r²SCAN+rVV10 gives vacancy-compensated Ca-doped ZrO2 (monoclinic, P21/c) with 3.12% Ca on cation sites and 1.56% vacancies on O sites (epitaxial constraint: polar phase (001), biaxial strain -2%, orientation of lowest energy for this phase, 1 SQS, Zr31CaO63) an effective coordination number of Ca of 5.8, a d_mean(Ca), bond length of 2.254 angstrom, an effective coordination number of Zr of 6.6, a d_mean(Zr), bond length of 2.120 angstrom, an effective coordination number of O of 3.4 and a d_mean(O), bond length of 2.122 angstrom.

ωB97M-V//ωB97X-D3(BJ) gives the gas-phase dissociative electron attachment e⁻ + BaMe2 → BaMe + CH3⁻ (remark: not checked against measurements) a thermochemical threshold E_th(0 K) of 2.10 eV.

CCSD(T)//ωB97X-D3(BJ) predicts that the gas-phase dissociative ionization e⁻ + AsHBr → AsBr⁺ + H + 2 e⁻ (remark: not checked against measurements) has a thermochemical threshold E_th(0 K) of 11.47 eV.

RPBE//r²SCAN+rVV10 predicts that the reaction SiH2Cl2(g) → SiH2Cl* + Cl* (dissociative adsorption; SiH2Cl goes to the N atom and Cl to the Ga atom) at two bonded surface atoms (bare Ga and bare N) on clean GaN(10-10) (1.32 nm² cell) (remark: not checked against measurements) has an energy change on going from the separated reactants to the product of -1.70 eV.

DLPNO-CCSD(T)/CBS//B3LYP-D4 plus ωB97M-V/SMD solvation gives the aqueous oxidation of the Si-Si bond of SiH(SiH3)2-SiH3 (a cluster model of silicon) by HO2⁻ (3 further explicit waters, etchant at 1 mol/L, multistep oxidation) (remark: this method missed its lab check; the change with temperature is unreliable) a decadic logarithm of the Eyring–Polanyi rate per bond in s⁻¹ at 80 °C with etchant at 1 mol dm⁻³ of 6.1.

LDA on r²SCAN geometries predicts that shear displacement of 1/2[1-10] across the (111) slip plane in cubic Ir (iridium) [Fm-3m] (remark: not checked against measurements) has a γ_us (normal and lateral relaxation) of 740 mJ/m².

PBEsol ΔSCF on r²SCAN+rVV10 geometries gives a Pt atom (in C8H13Pt; bonded to 4 C, and to 4 W of the surface) of reacted Pt(MeCp)Me3 (split into C8H13Pt (on W) and CH3 (on W)) on uncovered (110) face of tungsten (θ = 0.88 nm⁻²) (remark: its lab check passed, but had no case like this; its calibration, in a metal, may not carry over; other products may be lower; less sure for a transition metal in a compound) an E_B(Pt 4f7/2) (E_F = 0, calibrated to one experimental line) of 72.37 eV.

PBEsol gives the band of the bend of OH bonded to two Hf (the higher in wavenumber of 2 such; one mode per cell) at the reacting site before the step O-H* + SiMe2(NMe2)2 → O-SiMe2(NMe2)* + HNMe2 on hydroxylated monoclinic HfO2(-111) slab carrying 2.3 bridging and 2.3 terminal OH groups per square nanometer (1.3 nm² per periodic cell) (remark: such values missed their lab check in r2SCAN+rVV10) a harmonic vibrational wavenumber ν̃ of 1147 cm⁻¹.

r²SCAN with semicore states gives the 6 Ga atoms in amorphous In-Ga-Zn-O (In:Ga:Zn = 10:1:1) (defect-free, melt-quenched sample 4) (remark: such values missed their lab check; a learned potential made the glass) an average magnitude of the ⁷¹Ga quadrupole coupling constant C_Q over all Ga atoms of 13.9 MHz and a ⁷¹Ga QCC C_Q (mean magnitude over the 5 atoms with oxygen coordination number 4) of 14.4 MHz.

r²SCAN ΔSCF on r²SCAN+rVV10 geometries predicts that a surface Zn atom (bonded to 4 O; 1.7 Å below the adsorbate-free surface's top heavy atom) beside reacted ZnEt2 (split into C2H5Zn (on O) and C2H5 (on In)) on bare non-crystalline InGaZnO4 (θ = 0.86 nm⁻²) (remark: its lab check passed, but had no case like this; one small patch, and a learned potential made the glass; other products may be lower) has a Zn 2p3/2 binding energy shift relative to the substrate peak of 0.36 eV, an initial-state contribution to the substrate-referenced zinc 2p3/2 binding-energy shift of 0.29 eV and a final-state contribution to the Zn 2p3/2 core-level shift relative to the substrate peak of 0.07 eV.

RPBE//rev-vdW-DF2 predicts that CH3CH2CH2 adsorbed on Si-terminated C54-TiSi2(111) (remark: the same calculation in rev-vdW-DF2 missed its lab check) has an E_form using CH4 gas and H2 gas as references of 2.32 eV.

scalar-relativistic PBE0 predicts that a single gas-phase pair of neutral Ar and Ti atoms (lowest-energy state found, classical scattering from the repulsive branch, as a function of c.m. collision energy) (remark: not checked against measurements) has a momentum-transfer cross section at 100 eV of 3.46 Å², a momentum-transfer cross section at 300 eV of 1.96 Å², a momentum-transfer cross section at 1000 eV of 0.941 Å² and a momentum-transfer cross section at 3000 eV of 0.421 Å².

HSE06 predicts that F on O's site in amorphous In-Ga-Zn oxide (In:Ga:Zn = 1:1:2) (at an O site originally bonded to Ga at 1.82 Å, Zn at 1.96 Å, Zn at 1.97 Å) (remark: a learned potential made the glass; not checked against measurements; one site in one model) has a reaction energy for filling the oxygen vacancy with ½F2 (charge state 0 → +1, Fermi level at the CBM, negative if favorable) of -4.39 eV and a reaction energy for filling the oxygen vacancy with ½F2 (charge state +2 → +1, Fermi level at the CBM, negative if favorable) of -4.65 eV.

r2SCAN gives Pt on a lattice site in cubic Ag (silver) [Fm-3m] a defect relaxation volume (216-site supercell) of -3.0 Å^3, a shortest defect–Ag distance of 2.88 angstrom and a net atomic charge of the Pt defect atom from Bader analysis of -0.53 e.

ωB97M-V//ωB97X-D3(BJ) gives the gas-phase DI channel e⁻ + WOCl → 2e⁻ + WO⁺ + Cl (remark: not checked against measurements) a thermochemical threshold E_th(0 K) of 12.50 eV.

r2SCAN gives an O atom (bonded to 3 In and 1 Zn; 3.83 Å from the defect) at an O vacancy (charge 0; the missing O was bonded to 3 In and 1 Zn; nearest metals Zn at 1.9 Å, In at 2.0 Å, In at 2.1 Å, In at 2.3 Å and In at 3.7 Å) in amorphous In-Ga-Zn-O (In:Ga:Zn = 4:1:1) (remark: not checked against measurements; a learned potential made the glass; it may ionize in a larger cell; with the core hole its sign may differ) an O 1s BE shift (initial state only) vs. mean O BE of the defect-free film of 0.25 eV and an initial-state O 1s core-level shift (CLS) from the same atom's binding energy in the pristine structure of -0.18 eV.

ωB97M-V/SMD//B3LYP-D4 with 12 explicit outer waters gives the solute C4H7NO4 in liquid H2O (singlet, closed by a hydrogen bond from an acidic OH to another of its oxygens, protonated at amine N and carboxyl O; ligand, in any protonation state: L-aspartate) a mean net charge of the outer water shell from IAO population analysis of -0.05 e.

RPBE ΔSCF on r²SCAN+rVV10 geometries gives a surface Ru atom (bonded to 9 Ru, and to C of the adsorbate; 1.2 Å below the adsorbate-free surface's top heavy atom; one of 2 alike) beside intact adsorbed MgCp2 on O(2×2)/Ru(0001) surface with hcp-site O at 1/4 ML coverage (θ = 0.99 nm⁻²) (remark: its lab check passed, but had no case like this; partly dissociated, with a bond stretched by over 18%) an E_B(Ru 3d5/2) (E_F = 0, calibrated to one experimental line) of 279.63 eV and a Ru 3d5/2 binding energy shift relative to the substrate peak of -0.36 eV.

r²SCAN+SOC predicts that B2 AuZn (remark: not checked against measurements; the phonons aren't converged; the lattice has imaginary phonons at 295 K in one or more functionals) has a ρ₀λ product (constant mean free path approximation) of 8.39 ×10⁻¹⁶ Ω m².

r2SCAN gives a substitutional Fe impurity at the Al site in alpha-alumina [R-3c] (M_tot = 4 μ_B at q = -1, M_tot = 3 μ_B at q = -2) an offset ΔQ of the potential energy curve minima for charge states -1 and -2 of 1.54 amu^½ Å and a largest atom displacement on changing charge state, -1/-2 of 0.14 angstrom.

r2SCAN predicts that interstitial H in hexagonal Ti (titanium) [P6_3/mmc] (alternative low-energy site, H coordinated by 4 Ti, 1.76 Å from the nearest ideal Ti position) has a net Bader charge of hydrogen of -0.92 e and a H Bader volume of 6.3 Å^3.

HSE06 on r²SCAN geometries gives an In atom (with a share of the trapped electrons; neighbours O at 2.16, 2.24, 2.24, 2.29 and 2.43 Å; nearest metal Zn at 2.66 Å; 2.57 Å from the defect) at interstitial H (charge -1; as a hydroxyl; nearest metals Zn at 2.5 Å, In at 2.6 Å, Ga at 2.6 Å, Zn at 2.6 Å and Zn at 2.7 Å) in amorphous In-Ga-Zn-O (In:Ga:Zn = 2:1:2) (remark: such values missed their lab check, which had only other elements; a learned potential made the glass; it may ionize in a larger cell; metals trap two of the electrons, and in HSE06 such forms are almost never as stable as charge +1; the sign means little, as η is near 1) a C_Q(¹¹⁵In) of -276 MHz and an asymmetry parameter η of the electric field gradient tensor of 0.89.

transition-state theory on HSE06-D3(BJ)//r²SCAN+rVV10 gives HfCl4 adsorbed on a full inhibitor layer of CF3COOH (bound by CF3COOH + NH2* → C2O2F3* + NH3; 3.4 per nm²) on NH2/NH-terminated amorphous Si3N4 (4.3 NH2/nm², 4.3 NH/nm²) (at a gas pressure of 10 Pa, in a 1.16 nm² simulation cell) (remark: not checked against measurements; one patch of a glass that a learned potential made; the slab has a lower form; with estimated vibrations) a log₁₀ of the equilibrium fractional surface coverage of the undissociated molecule at 250 °C, reactions excluded of -4.8.

PBEsol on rescaled r²SCAN geometries gives an additional F atom in a-Ti37Al27C36 (averaged over cells, excluding ZPE) (remark: not checked against measurements; a cell of the glass isn't fully settled; for H in metallic glasses such barriers are mostly above the measured ones; a learned potential made the glass) a per-atom permeation barrier relative to gaseous F2 of -2.20 eV.

RPBE//rev-vdW-DF2 predicts that CH3CH(ads) on IrSi(011) (b < a < c setting) with outermost Si layer (remark: the same calculation in rev-vdW-DF2 missed its lab check) has an E_form using CH4 gas and H2 gas as references of 1.96 eV.

PBEsol ΔSCF on r²SCAN+rVV10 geometries predicts that a surface O atom (bonded to H and Zr, and to Hf of the adsorbate; 1.0 Å above the adsorbate-free surface's top heavy atom) beside reacted HfCp(NMe2)3 (turned into C11H24HfN3 (with H from the slab, on O)) on (-111)-oriented monoclinic ZrO2 after surface hydroxylation (4.5 × 10¹⁴ OH/cm² in bridging sites) (θ = 0.75 nm⁻²) (remark: its lab check passed, but had no case like this; other products may be lower) has an E_B(O 1s) (adsorbate-free surface E_vac = 0, calibrated to one experimental line) of 536.15 eV and an O 1s binding energy shift relative to the substrate peak of 1.32 eV.

r²SCAN+rVV10 predicts that lanthanum-doped monoclinic Hf0.5Zr0.5O2, S.G. P21/c, 6.25% cation-site doping, O-site vacancies 1.56% compensating and 1.56% uncompensated (fully relaxed, single Hf15Zr15La2O62 SQS) has an effective coordination number of O of 3.4 and a d_mean(O), bond length of 2.139 angstrom.

PBEsol + Boltzmann transport with a constant relaxation time gives tetragonal KRh2P2 (potassium rhodium phosphide) [I4/mmm] (r2SCAN lattice parameters and atomic positions) (remark: the same calculation in r2SCAN missed its lab check on Hall coefficients for a constant mean free path; a component's sign depends on the scattering that is assumed; so anisotropic that a polycrystal's value can lie far from the mean) an initial slope dρ_H/dB of the ordinary Hall resistivity for B ∥ a at 295 K (negative if electron-like) of -1.35 ×10⁻¹⁰ m³/C, an ordinary part of the weak-field Hall coefficient at 295 K for H//c (R_H < 0 if electron-like) of -5.11 ×10⁻¹⁰ m³/C and an orientation-averaged normal Hall coefficient at 295 K (low field, negative for n-type conduction) of -2.61 ×10⁻¹⁰ m³/C.

r²SCAN+rVV10 gives polar orthorhombic Hf0.5Zr0.5O2 with Ti substituting for 12.5% of the cations ((001) growth plane, +2% biaxial strain, disorder represented by a single quasi-random Hf14Zr14Ti4O64 supercell) a mean Z* of Ti of 5.37 e, a mean Z* of Hf of 5.32 e, a mean Z* of Zr of 5.36 e and a mean Z* of O of -2.67 e.

r²SCAN+rVV10 gives Er-doped wurtzite AlN with Er on 4.17% of cation sites (fully relaxed, single Al46Er2N48 SQS) a density ρ of 3.662 g cm⁻³, an effective polar phonon frequency for E ⊥ c of 661 cm⁻¹ and an effective polar-mode frequency along the c-axis of 601 cm⁻¹.

ωB97M-V//ωB97X-D3(BJ) gives the reactant complex of the gas-phase ligand exchange SiH3N(CH3)2 + BCl3 → SiH2ClN(CH3)2 + BHCl2 (singlet) (remark: not checked against measurements) an enthalpy relative to the separated reactants at 298 K of -106.3 kJ mol⁻¹.

HSE06 on r²SCAN geometries gives an O atom (bonded to 1 Ga and 2 Zn; 3.15 Å from the defect) at an O vacancy (charge 0; the missing O was bonded to 1 Ga and 2 Zn; nearest metals Zn at 1.3 Å, Ga at 1.8 Å, Zn at 2.8 Å, Ga at 3.0 Å and Zn at 3.1 Å) in amorphous gallium-zinc oxide (2:1 Ga:Zn) (remark: such values missed their lab check; a learned potential made the glass; includes a lasting rearrangement of the glass) an oxygen-17 quadrupolar coupling C_Q of -4.49 MHz.